Zn2RbCs3Ge2 [#6]
functional: r2SCAN meta-GGA
distance to the convex hull: 1 meV/atom
crystal binding energy relative to isolated atoms: 1.88 eV/atom
calculated density: 4.18 g cm⁻³